Relaxed structures from a DFT study of interstitial H near the interface of Al2O3 on In-terminated InP(001)

They can include metastable forms and reference structures, such as a clean host or a free molecule. Learned potentials proposed many of the starting structures, and made any amorphous part.

A periodic cell (Al58H3In56O98P48, net moment 1 μB), relaxed in HSE06:
263
Lattice="11.8136 0 0 0 11.8136 0 0.3338 0.4991 31.6408" pbc="T T T"
In 6.412 5.414 0.008
O 7.381 10.682 0.036
H 9.127 6.701 0.073
In 5.75 0.268 0.236
In 0.224 11.719 0.17
In 2.687 2.894 0.346
In 9.015 3.052 0.269
In 11.794 5.975 0.255
In 8.521 9.115 0.678
In 2.918 9.085 0.919
P 4.313 4.553 1.508
P 7.371 1.693 1.66
P 10.356 10.498 1.747
P 10.276 4.62 1.806
P 1.368 7.408 1.841
P 7.082 7.388 1.797
P 1.292 1.48 1.881
P 4.497 10.633 1.989
In 5.819 3.168 3.085
In 8.824 0.181 3.157
In 2.961 5.936 3.204
In 8.711 6.076 3.245
In 11.713 3.096 3.275
In 11.715 9.002 3.28
In 2.879 0.18 3.385
In 5.874 8.993 3.366
P 10.24 1.628 4.74
P 4.426 1.701 4.712
P 1.436 4.55 4.726
P 7.272 4.562 4.706
P 4.329 7.499 4.738
P 10.251 7.51 4.729
P 7.393 10.527 4.728
P 1.405 10.451 4.775
In 5.886 0.19 6.178
In 11.752 0.169 6.203
In 2.936 3.124 6.213
In 8.772 3.119 6.192
In 5.857 6.069 6.2
In 11.775 6.055 6.184
In 2.895 8.992 6.233
In 8.836 9.041 6.21
P 1.445 1.644 7.672
P 7.337 1.649 7.707
P 4.394 4.607 7.7
P 10.284 4.59 7.663
P 1.416 7.533 7.701
P 7.343 7.563 7.67
P 4.399 10.511 7.656
P 10.301 10.509 7.702
In 2.934 0.178 9.143
In 11.785 3.135 9.139
In 8.843 6.101 9.136
In 5.879 9.052 9.144
In 8.838 0.186 9.166
In 5.885 3.151 9.169
In 2.927 6.087 9.161
In 11.782 9.041 9.166
P 4.404 1.67 10.63
P 10.332 1.659 10.642
P 1.432 4.634 10.63
P 7.377 4.641 10.633
P 4.423 7.558 10.633
P 10.32 7.559 10.646
P 1.443 10.534 10.632
P 7.362 10.519 10.637
In 5.927 0.235 12.094
In 11.805 0.196 12.143
In 2.93 3.172 12.075
In 8.882 3.185 12.087
In 5.931 6.123 12.129
In 11.805 6.111 12.144
In 2.92 9.036 12.061
In 8.849 9.046 12.102
P 4.416 10.521 13.48
P 1.454 1.746 13.581
P 7.414 1.738 13.563
P 4.431 4.625 13.564
P 10.347 4.621 13.631
P 1.467 7.614 13.62
P 7.439 7.564 13.639
P 10.294 10.523 13.603
In 2.996 0.236 14.911
In 2.974 6.103 15.029
In 5.954 9.162 14.964
In 8.883 0.278 15.056
In 5.906 3.169 15.055
In 11.734 9.031 15.104
In 11.814 3.18 15.155
In 8.906 6.062 15.159
P 4.61 1.47 16.447
P 4.574 7.578 16.432
P 1.368 10.742 16.377
P 7.259 10.752 16.472
P 10.378 1.644 16.64
P 7.375 4.582 16.635
P 1.544 4.683 16.577
P 10.45 7.447 16.721
In 2.929 9.11 17.428
In 8.792 9.115 17.559
In 3.042 2.945 17.663
In 6.29 6.456 17.974
In 8.809 2.992 18.132
In 0.307 0.471 18.183
In 6.036 0.356 18.446
In 0.428 6.168 18.406
O 1.458 7.943 18.355
O 7.264 8.123 18.622
O 1.509 2.045 18.799
O 7.758 1.41 19.138
O 4.415 3.338 19.172
H 9.594 4.061 19.243
O 2.666 10.133 19.287
O 8.622 10.224 19.384
O 4.306 0.696 19.744
O 3.428 6.043 19.695
Al 1.284 8.988 19.739
O 5.621 10.268 19.819
O 0.713 4.635 19.884
Al 7.121 9.313 19.939
Al 4.601 4.836 20.018
O 6.085 5.829 19.985
O 11.398 9.367 20.014
O 11.517 11.81 20.1
Al 1.122 2.955 20.247
Al 10.085 10.679 20.348
Al 3.953 10.857 20.296
O 11.704 6.981 20.631
Al 4.356 2.244 20.747
Al 7.955 1.432 20.948
O 11.395 2.503 20.985
O 6.238 2.188 21.122
O 2.247 8.343 21.089
Al 3.109 6.849 21.165
O 9.511 0.475 21.336
O 2.59 2.988 21.253
Al 0.465 5.539 21.365
O 7.16 8.257 21.413
Al 6.205 6.735 21.547
Al 10.94 8.363 21.512
O 4.762 4.038 21.608
O 8.525 3.084 21.676
O 9.551 9.595 21.67
Al 11.347 0.839 21.791
O 3.148 10.681 21.952
Al 10.252 3.296 22.113
Al 6.689 3.686 22.11
O 2.113 5.687 22.122
O 7.295 11.968 22.132
O 4.56 6.992 22.174
O 4.261 1.178 22.327
O 10.954 4.915 22.374
O 1.216 0.952 22.528
O 6.952 5.453 22.537
Al 3.078 4.144 22.617
Al 2.125 9.3 22.583
O 9.846 7.408 22.664
Al 8.449 8.596 22.731
O 0.316 9.083 22.68
Al 5.942 1.098 22.779
Al 8.921 11.52 23.022
Al 2.821 12.161 22.979
O 10.811 11.507 23.218
O 10.959 2.335 23.429
O 6.5 2.695 23.56
Al 10.319 6.037 23.632
O 1.623 3.78 23.803
O 2.833 8.164 23.77
Al 1.024 2.088 23.939
O 4.163 4.89 23.865
O 8.484 9.99 23.929
Al 3.827 6.688 24.005
Al 11.74 10.264 23.96
O 7.572 7.7 24.067
O 8.797 1.128 24.169
Al 7.413 5.976 24.189
O 1.754 10.439 24.161
O 9.019 5.149 24.401
O 6.117 0.449 24.53
O 2.77 1.323 24.497
O 11.749 6.385 24.618
Al 7.291 1.757 24.796
Al 1.214 5.136 24.928
Al 10.286 1.654 25.079
O 5.165 6.92 25.112
Al 2.361 9.109 25.188
O 12.062 1.442 25.391
Al 5.046 4.853 25.418
O 6.829 4.864 25.414
Al 8.112 8.94 25.375
O 11.009 9.591 25.411
O 2.649 5.981 25.466
O 9.473 7.568 25.777
O 6.328 9.58 25.769
Al 8.559 4.12 25.88
Al 11.393 7.803 25.878
Al 3.656 1.59 26.002
O 10.241 3.321 25.969
Al 5.989 11.291 25.988
O 4.586 3.164 26.099
O 7.809 2.517 26.252
O 1.266 8.371 26.326
O 3.669 9.075 26.287
Al 5.301 8.229 26.359
O 9.753 0.457 26.477
O 1.041 4.382 26.524
O 4.534 12.003 26.684
Al 10.322 10.53 26.896
Al 0.73 1.057 27.003
O 8.679 9.69 26.972
O 4.604 5.456 27.145
Al 2.672 5.213 27.191
O 12.071 11.241 27.244
O 2.365 1.594 27.26
Al 11.408 3.674 27.288
Al 9.429 6.633 27.262
O 11.197 6.638 27.271
O 6.812 7.509 27.336
O 6.882 12.098 27.312
O 8.818 5.009 27.418
Al 8.427 1.173 27.538
Al 2.632 8.288 27.66
Al 4.87 3.754 27.855
O 11.576 2.08 28.094
O 2.074 6.602 28.166
O 4.457 7.906 28.159
Al 5.818 6.302 28.266
Al 7.916 8.773 28.342
Al 5.33 0.546 28.425
O 3.125 3.921 28.367
O 10.935 9.401 28.446
O 6.385 4.561 28.536
O 4.864 2.22 28.627
Al 0.41 6.249 28.622
O 8.917 2.568 28.659
Al 8.107 4.127 28.85
O 9.025 7.405 28.753
O 2.027 9.643 28.79
Al 0.426 10.481 28.795
Al 3.061 2.052 28.872
O 11.737 4.542 28.872
O 9.067 12.004 29.018
O 6.561 9.676 29.066
O 3.659 12.039 29.24
Al 10.412 1.366 29.354
Al 5.304 8.57 29.595
Al 10.219 8.327 29.725
Al 3.044 10.593 29.915
Al 7.773 11.035 29.903
O 11.695 11.83 29.864
O 6.362 12.187 29.853
O 5.953 6.954 29.959
O 11.742 7.242 29.95
O 8.832 9.508 29.992
O 1.94 2.358 30.219
Al 0.55 3.486 30.196
O 8.353 4.691 30.492
O 4.166 9.398 30.6
O 10.898 2.503 30.74
O 1.275 4.672 31.289
O 2.057 10.832 31.346
H 4.571 2.13 31.633
O 10.101 7.909 31.585

A periodic cell (Al58H3In56O98P48, charge -1), relaxed in HSE06:
263
Lattice="11.8136 0 0 0 11.8136 0 0.3338 0.4991 31.6408" pbc="T T T"
In 6.571 5.332 -0.001
H 9.084 6.822 0.081
In 9.013 3.079 0.228
In 6.005 0.079 0.328
In 11.765 5.971 0.259
In 2.759 3.258 0.453
In 2.92 9.082 0.927
In 8.685 9.17 0.919
P 7.352 1.771 1.683
P 4.295 4.862 1.708
P 10.489 10.704 1.747
P 1.372 1.639 1.843
P 10.251 4.644 1.822
P 1.319 7.456 1.869
P 7.081 7.522 1.874
P 4.482 10.681 1.994
In 5.772 3.316 3.087
In 8.86 0.265 3.179
In 11.74 3.162 3.279
In 8.697 6.159 3.259
In 11.724 9.122 3.284
In 2.885 0.306 3.37
In 2.875 6.053 3.366
In 5.911 9.098 3.434
P 4.435 1.792 4.735
P 7.283 4.632 4.736
P 10.26 7.604 4.74
P 10.255 1.719 4.77
P 1.372 4.62 4.829
P 4.322 7.632 4.813
P 1.44 10.55 4.786
P 7.405 10.654 4.787
In 11.761 0.241 6.211
In 5.885 0.297 6.215
In 2.929 3.193 6.239
In 8.779 3.2 6.218
In 5.853 6.149 6.207
In 11.734 6.153 6.238
In 8.835 9.116 6.221
In 2.9 9.11 6.288
P 1.443 1.709 7.706
P 7.346 1.736 7.749
P 4.397 4.679 7.721
P 10.266 4.669 7.716
P 1.414 7.622 7.735
P 7.344 7.634 7.693
P 4.409 10.612 7.71
P 10.308 10.58 7.72
In 8.841 0.249 9.18
In 2.927 0.254 9.182
In 5.88 3.227 9.194
In 11.781 3.201 9.158
In 2.922 6.155 9.171
In 8.822 6.173 9.171
In 5.88 9.119 9.162
In 11.774 9.112 9.193
P 1.434 4.695 10.649
P 4.406 1.738 10.662
P 10.332 1.717 10.665
P 7.369 4.703 10.672
P 4.423 7.615 10.651
P 10.316 7.621 10.674
P 1.44 10.595 10.665
P 7.368 10.577 10.658
In 5.925 0.285 12.107
In 2.923 3.229 12.095
In 8.878 3.233 12.103
In 2.913 9.082 12.074
In 8.843 9.099 12.124
In 11.796 0.248 12.165
In 5.917 6.179 12.153
In 11.799 6.159 12.157
P 4.415 10.562 13.49
P 1.451 1.792 13.601
P 7.415 1.778 13.58
P 4.425 4.671 13.587
P 10.348 4.661 13.648
P 1.466 7.653 13.636
P 10.291 10.568 13.628
P 7.439 7.607 13.659
In 2.99 0.27 14.917
In 2.96 6.136 15.047
In 5.945 9.196 14.974
In 8.876 0.318 15.076
In 5.9 3.202 15.062
In 11.726 9.059 15.116
In 11.807 3.214 15.173
In 8.901 6.094 15.172
P 4.613 1.49 16.446
P 4.574 7.601 16.437
P 1.368 10.763 16.381
P 7.256 10.775 16.483
P 7.377 4.598 16.642
P 1.539 4.707 16.595
P 10.378 1.671 16.658
P 10.454 7.466 16.73
In 2.924 9.126 17.426
In 8.788 9.125 17.555
In 3.037 2.956 17.66
In 6.278 6.46 17.975
In 0.298 0.469 18.192
In 8.804 3.008 18.153
O 1.462 7.944 18.349
In 6.035 0.36 18.447
In 0.425 6.173 18.439
O 7.266 8.122 18.613
O 1.516 2.033 18.79
O 7.77 1.4 19.131
O 4.421 3.314 19.167
H 9.574 4.092 19.259
O 2.67 10.125 19.294
O 8.628 10.212 19.386
O 4.306 0.672 19.732
O 3.426 6.009 19.694
Al 1.296 8.982 19.74
O 5.625 10.247 19.824
O 0.723 4.607 19.887
Al 7.126 9.298 19.942
Al 4.606 4.808 20.017
O 6.081 5.811 19.976
O 11.404 9.335 20.013
O 11.53 11.781 20.105
Al 1.127 2.927 20.245
Al 3.964 10.835 20.303
Al 10.097 10.655 20.351
O 11.701 6.938 20.617
Al 4.357 2.213 20.744
Al 7.96 1.393 20.942
O 11.395 2.473 20.962
O 6.239 2.145 21.107
O 2.251 8.307 21.08
O 2.595 2.951 21.248
Al 3.111 6.812 21.168
O 9.516 0.437 21.329
Al 0.466 5.501 21.372
O 7.163 8.222 21.399
Al 6.205 6.702 21.546
Al 10.943 8.326 21.503
O 4.767 3.998 21.601
O 8.527 3.043 21.667
O 9.552 9.556 21.66
Al 11.349 0.822 21.814
O 3.164 10.632 21.956
Al 10.254 3.259 22.103
Al 6.685 3.637 22.105
O 2.115 5.65 22.121
O 7.291 11.911 22.103
O 4.562 6.952 22.174
O 4.262 1.126 22.313
O 10.955 4.875 22.373
O 1.234 0.905 22.522
O 6.946 5.404 22.516
Al 3.08 4.103 22.618
O 9.851 7.365 22.647
Al 2.133 9.254 22.583
Al 8.451 8.545 22.717
O 0.323 9.037 22.668
Al 5.941 1.035 22.768
Al 8.921 11.458 23.002
Al 2.831 12.107 22.988
O 10.813 11.451 23.21
O 10.973 2.253 23.382
O 6.497 2.629 23.543
Al 10.313 6.001 23.637
O 1.626 3.73 23.791
O 2.826 8.108 23.767
Al 1.051 2.033 23.941
O 4.163 4.84 23.863
O 8.474 9.934 23.909
Al 3.82 6.634 24.019
O 7.56 7.64 24.036
Al 11.745 10.213 23.953
O 8.799 1.078 24.123
O 1.761 10.392 24.149
Al 7.402 5.917 24.173
O 9.006 5.08 24.351
O 2.787 1.275 24.501
O 6.124 12.19 24.518
O 11.764 6.327 24.601
Al 7.294 1.686 24.77
Al 1.22 5.078 24.933
Al 10.295 1.571 25.045
O 5.155 6.859 25.124
Al 2.361 9.063 25.186
O 12.072 1.37 25.368
Al 5.035 4.802 25.436
O 6.82 4.797 25.387
Al 8.092 8.878 25.352
O 11.015 9.522 25.389
O 2.656 5.915 25.48
O 9.486 7.484 25.715
O 6.315 9.517 25.747
Al 8.562 4.04 25.822
O 10.247 3.248 25.899
Al 11.403 7.746 25.863
Al 3.66 1.533 26.029
Al 5.982 11.227 25.993
O 4.574 3.117 26.11
O 7.812 2.445 26.217
O 1.271 8.313 26.314
O 3.667 9.035 26.276
Al 5.287 8.174 26.376
O 9.741 12.181 26.413
O 1.041 4.303 26.511
O 4.534 11.938 26.684
O 8.673 9.609 26.925
Al 10.315 10.454 26.878
Al 0.734 0.995 26.994
Al 2.666 5.141 27.219
O 4.606 5.389 27.177
Al 9.439 6.565 27.215
O 11.206 6.58 27.244
O 12.072 11.175 27.213
O 2.367 1.528 27.273
Al 11.387 3.604 27.254
O 8.85 4.932 27.334
O 6.797 7.442 27.304
O 6.879 12.031 27.325
Al 8.438 1.091 27.497
Al 2.627 8.228 27.659
Al 4.876 3.686 27.881
O 11.529 2.005 28.031
O 4.425 7.861 28.147
O 2.05 6.54 28.171
Al 5.861 6.221 28.273
Al 7.89 8.707 28.318
O 3.118 3.849 28.4
O 10.94 9.329 28.401
Al 5.347 0.467 28.464
O 6.433 4.478 28.514
O 4.865 2.138 28.613
O 8.933 2.473 28.591
Al 0.382 6.188 28.624
O 9.015 7.319 28.695
Al 8.176 4.053 28.778
O 11.728 4.474 28.834
O 2.018 9.585 28.79
Al 0.414 10.422 28.773
Al 3.047 1.989 28.917
O 6.496 9.64 28.99
O 9.083 11.922 28.958
Al 10.405 1.303 29.325
O 3.684 11.97 29.258
Al 5.291 8.502 29.582
Al 10.17 8.285 29.679
O 8.769 9.419 29.825
Al 7.814 10.941 29.849
O 11.664 11.753 29.834
O 5.976 6.91 29.926
O 11.68 7.172 29.95
Al 3.051 10.523 29.91
O 6.391 12.115 29.914
O 1.735 2.144 30.116
Al 0.533 3.438 30.169
O 8.65 4.663 30.309
O 4.158 9.325 30.613
O 10.891 2.443 30.728
H 4.239 2.912 31.058
O 1.276 4.667 31.225
O 2.086 10.841 31.337
In 0.754 0.631 31.608
O 10.079 8.01 31.571
O 7.918 11.108 31.626

A periodic cell (Al58H3In56O98P48, charge -1), relaxed in HSE06:
263
Lattice="11.8136 0 0 0 11.8136 0 0.3338 0.4991 31.6408" pbc="T T T"
In 0.464 0.165 0.012
In 6.538 5.637 0.061
O 7.901 10.846 0.053
In 8.969 3.173 0.204
In 11.485 6.325 0.189
In 2.713 3.394 0.287
In 6.105 0.044 0.408
In 8.925 9.259 0.923
In 2.913 9.137 0.986
H 7.437 4.67 1.255
P 4.385 4.872 1.585
P 7.405 1.793 1.705
P 1.487 1.733 1.803
P 10.315 4.701 1.758
P 7.238 7.639 1.792
P 1.318 7.49 1.864
P 10.625 10.828 1.865
P 4.524 10.704 2.018
In 5.852 3.361 3.051
In 8.938 0.344 3.209
In 11.827 3.236 3.209
In 8.768 6.171 3.192
In 2.98 6.127 3.256
In 11.822 9.172 3.332
In 2.952 0.394 3.364
In 5.959 9.101 3.393
P 4.516 1.855 4.721
P 1.494 4.678 4.743
P 7.339 4.693 4.705
P 10.311 7.634 4.713
P 7.469 10.66 4.738
P 10.343 1.821 4.755
P 4.388 7.658 4.783
P 1.533 10.623 4.795
In 5.956 0.32 6.175
In 11.822 0.306 6.191
In 2.992 3.241 6.213
In 8.844 3.27 6.195
In 5.915 6.183 6.195
In 11.827 6.191 6.174
In 8.899 9.143 6.201
In 2.979 9.157 6.27
P 1.506 1.762 7.686
P 7.413 1.772 7.705
P 4.454 4.718 7.704
P 10.351 4.724 7.679
P 1.483 7.66 7.698
P 7.401 7.673 7.675
P 10.367 10.624 7.685
P 4.485 10.652 7.691
In 11.835 3.241 9.14
In 8.89 6.209 9.142
In 2.983 0.29 9.155
In 8.896 0.285 9.153
In 5.936 3.25 9.163
In 2.975 6.191 9.152
In 11.83 9.147 9.156
In 5.939 9.152 9.152
P 4.458 1.77 10.638
P 10.383 1.751 10.64
P 1.487 4.73 10.631
P 7.426 4.732 10.634
P 4.474 7.647 10.632
P 10.373 7.66 10.648
P 1.491 10.627 10.633
P 7.426 10.613 10.638
In 5.968 0.309 12.087
In 11.841 0.274 12.141
In 2.967 3.254 12.078
In 8.919 3.259 12.081
In 5.966 6.197 12.128
In 11.843 6.188 12.137
In 2.953 9.107 12.051
In 8.89 9.126 12.106
P 4.454 10.585 13.465
P 1.49 1.816 13.583
P 7.45 1.805 13.556
P 4.468 4.696 13.569
P 10.387 4.687 13.623
P 7.481 7.629 13.635
P 1.506 7.679 13.616
P 10.337 10.594 13.608
In 3.023 0.283 14.899
In 5.931 3.216 15.049
In 2.991 6.154 15.031
In 5.973 9.209 14.952
In 8.901 0.332 15.051
In 11.759 9.075 15.101
In 11.833 3.234 15.155
In 8.944 6.117 15.155
P 4.638 1.504 16.432
P 4.6 7.618 16.422
P 1.406 10.773 16.367
P 7.278 10.79 16.457
P 10.394 1.687 16.633
P 7.418 4.609 16.618
P 1.563 4.726 16.58
P 10.493 7.483 16.718
In 2.951 9.136 17.431
In 8.807 9.133 17.523
In 3.04 2.956 17.639
In 6.303 6.457 17.949
In 8.816 3.004 18.145
In 0.3 0.469 18.162
In 6.044 0.358 18.44
O 1.49 7.961 18.358
In 0.48 6.177 18.456
O 7.288 8.123 18.58
O 1.503 2.045 18.756
O 7.773 1.404 19.125
O 4.421 3.312 19.143
H 9.573 4.076 19.269
O 2.697 10.129 19.303
O 8.636 10.223 19.349
O 4.318 0.668 19.732
O 3.357 5.977 19.672
Al 1.325 8.997 19.753
O 5.642 10.25 19.807
O 0.684 4.595 19.893
O 6.044 5.822 19.942
Al 7.141 9.294 19.913
Al 4.576 4.81 19.995
O 11.438 9.346 20.016
O 11.518 11.794 20.072
Al 1.107 2.917 20.224
Al 10.104 10.649 20.325
Al 3.985 10.834 20.317
O 11.71 6.933 20.613
Al 4.364 2.218 20.727
Al 7.95 1.401 20.939
O 11.392 2.461 20.974
O 6.236 2.159 21.099
O 2.257 8.309 21.101
O 2.578 2.918 21.215
Al 3.064 6.785 21.15
O 9.513 0.433 21.325
Al 0.417 5.483 21.384
O 7.143 8.213 21.366
Al 6.178 6.696 21.521
Al 10.959 8.329 21.499
O 4.734 3.991 21.574
O 9.55 9.53 21.599
O 8.516 3.041 21.673
Al 11.35 0.802 21.807
O 3.176 10.623 21.979
Al 10.241 3.24 22.11
Al 6.673 3.645 22.108
O 2.08 5.625 22.125
O 4.522 6.885 22.133
O 7.284 11.927 22.103
O 4.26 1.14 22.311
O 10.9 4.868 22.387
O 1.231 0.878 22.528
O 6.893 5.412 22.521
Al 3.038 4.055 22.585
O 9.848 7.369 22.618
Al 2.15 9.234 22.63
Al 8.451 8.543 22.668
O 0.332 9.029 22.684
Al 5.934 1.036 22.781
Al 8.931 11.482 22.989
Al 2.842 12.111 22.978
O 10.828 11.428 23.194
O 10.959 2.24 23.392
O 6.473 2.633 23.543
Al 10.222 6.008 23.642
O 1.584 3.696 23.753
O 2.878 8.078 23.785
O 8.507 9.952 23.846
Al 1.026 2.003 23.945
O 4.123 4.725 23.859
Al 3.798 6.535 23.98
O 7.579 7.674 24.001
Al 11.757 10.197 23.981
O 8.788 1.089 24.116
Al 7.204 5.982 24.221
O 1.777 10.303 24.229
O 8.897 5.158 24.393
O 6.117 0.387 24.546
O 2.769 1.213 24.517
O 11.697 6.328 24.585
Al 7.285 1.696 24.772
Al 1.158 5.072 24.868
O 5.287 6.803 24.878
Al 10.261 1.597 25.062
Al 2.391 8.945 25.254
Al 8.149 8.922 25.283
O 12.041 1.379 25.383
Al 5.006 4.557 25.388
O 6.754 4.723 25.378
O 2.597 5.918 25.383
O 10.979 9.533 25.408
O 6.331 9.525 25.592
O 9.43 7.546 25.724
Al 8.494 4.089 25.841
O 10.191 3.287 25.903
Al 11.355 7.741 25.869
Al 6.032 11.211 26.026
Al 3.653 1.389 26.053
O 4.583 2.951 26.108
Al 5.39 8.119 26.091
O 7.794 2.461 26.212
O 1.012 4.261 26.442
O 1.234 8.286 26.369
O 3.715 8.723 26.372
O 9.707 12.226 26.427
O 4.529 11.798 26.707
O 8.575 9.678 26.884
Al 10.253 10.485 26.893
Al 0.71 0.964 26.995
O 4.496 5.304 27.021
Al 2.602 5.068 27.15
Al 11.365 3.585 27.218
O 11.095 6.535 27.199
Al 9.33 6.617 27.221
O 12.04 11.157 27.234
O 2.356 1.431 27.29
O 6.568 7.406 27.257
O 8.689 5.001 27.366
O 6.893 12.055 27.364
Al 8.419 1.203 27.52
Al 2.59 8.068 27.764
Al 4.813 3.616 27.871
O 11.492 1.992 28.005
O 1.914 6.409 28.112
O 3.071 3.774 28.347
Al 5.586 6.266 28.294
Al 7.657 8.811 28.252
O 10.801 9.42 28.429
O 4.165 7.508 28.541
Al 5.356 12.155 28.515
O 4.86 2.052 28.607
O 8.754 2.593 28.649
O 6.228 4.543 28.561
Al 12.073 6.126 28.576
O 8.851 7.443 28.642
O 6.095 9.609 28.662
Al 7.979 4.157 28.821
O 11.655 4.422 28.795
O 1.969 9.522 28.843
Al 0.371 10.399 28.797
Al 3.035 1.924 28.927
O 9.173 12.041 28.96
O 3.669 11.927 29.304
Al 10.51 1.321 29.373
Al 5.172 8.486 29.614
Al 10.001 8.385 29.682
O 11.47 7.113 29.823
O 8.464 9.498 29.753
Al 3.011 10.487 29.948
O 11.702 11.771 29.87
O 6.093 6.992 29.986
Al 8.012 11.162 29.953
O 6.428 12.015 29.989
O 1.704 2.157 30.114
Al 0.527 3.493 30.176
O 8.266 4.769 30.435
O 10.864 2.518 30.722
O 4.138 9.346 30.709
H 4.205 3.098 30.882
O 1.231 4.755 31.182
O 10.343 8.445 31.441
O 2.08 10.86 31.384
